Calculated properties

Crystal, Space group, Functional, Incompressibility [GPa], expt.
hcp Cd, "P63/mmc, no. 194", PBEsol, 58, bulk modulus = 46.74 GPa (hexagonal close-packed)
hexagonal Nb36Ga17C18As, "P-6m2, no. 187", PBEsol, 192, -
trigonal MnRu6Si5, "P-3m1, no. 164", r2SCAN, 266, -
RhGe, Pnma, LDA, 188, -
hexagonal Zr2RuGa3, "P63/mmc, no. 194", r2SCAN+rVV10, 155, -
BaSr2Al5, P63/mmc, r2SCAN, 41, -
rhombohedral WIr4, "R-3m, no. 166", r2SCAN, 361, -
monoclinic AgHC2O2, "P21/c, no. 14", r2SCAN+rVV10, 50, -